Computed values

Calculations on Bi2Ti4O11 [P-1] with HSE06 yield a calculated largest eigenvalue gap in the neighborhood of the Fermi level of 3.569 eV and a calculated energy separation between the highest filled and lowest empty states of 3.569 eV. Measurements on Bi2Ti4O11 (monoclinic, C2/c) find an optical gap of 3.24 eV (powder, UV-Vis diffuse reflectance).
Calculations on W2MoSe2Te4 [#156] with HSE06 yield a calculated largest eigenvalue gap in the neighborhood of the Fermi level of 0.650 eV and a calculated energy separation between the highest filled and lowest empty states of 0.650 eV.
Calculations on SrCa3O4 [#221] with HISS yield a calculated largest eigenvalue gap in the neighborhood of the Fermi level of 5.869 eV and a calculated energy separation between the highest filled and lowest empty states of 5.869 eV.
Calculations on Sn at the Bi position (Sn_{Bi}) in BiTeO3I [#14] (sublattice concentration 1/4) with HSE06+D3(BJ) yield a calculated largest eigenvalue gap in the neighborhood of the Fermi level of 1.161 eV, a calculated energy separation between the highest filled and lowest empty states of 1.043 eV, a M_tot per cell of 1 Bohr magnetons and a largest local magnetic moment (spin contribution) of 0.372 Bohr magnetons.
With r2SCAN+rVV10, we obtain for Sc3InAl2N6 [#12] a calculated largest eigenvalue gap in the neighborhood of the Fermi level of 1.655 eV and a calculated energy separation between the highest filled and lowest empty states of 1.655 eV.
With HISS, we obtain for Lu substituting for Ba in scheelite-type BaWO4 [I41/a] (1 in 4) a calculated largest eigenvalue gap in the neighborhood of the Fermi level of 4.252 eV, a calculated energy separation between the highest filled and lowest empty states of 0.735 eV and a largest local magnetic moment (spin contribution) of 0.388 Bohr magnetons.
Calculations on Ca at the Zn position (Ca_{Zn}) in zinc selenite [#62] (sublattice concentration 1/8) with HSE06 yield a calculated largest eigenvalue gap in the neighborhood of the Fermi level of 5.112 eV and a calculated energy separation between the highest filled and lowest empty states of 5.112 eV.
With GGA-PBEsol, we obtain for MgCd6Te7 [#160] a calculated largest eigenvalue gap in the neighborhood of the Fermi level of 0.788 eV and a calculated energy separation between the highest filled and lowest empty states of 0.788 eV.